Simulation summary

Compound  System  Functional  Remark  Result
B at the coincidence interface of Ru(0001) with two sheets of graphene  substituting on the most open Ru site, one solute atom per 0.82 nm², matched at 13:16 surface cells, rotated by 13.9°, graphene strained by -1% and -1%  r2SCAN+rVV10  not checked against measurements; an idealized interface, with no sites tried inside the graphene  E$_{seg}$ vs. interstitial solute in bulk Ru (E$_{seg}$ < 0: segregation favored) -0.75 eV
H at the coincidence-site interface formed by Ru(0001) and low (α) quartz SiO$_{2}$(0001) with O termination  one solute atom per 0.82 nm², matched at 13:4 surface cells, rotated by 13.9°, SiO2 strained by -0.9% and -0.9%  r²SCAN  not checked against measurements; an idealized interface, with no sites tried inside the SiO2; includes a shift of the silica, which depends on the coverage  solute trapping energy at the most stable trap site relative to an interstitial site in bulk Ru, negative if trapped -1.33 eV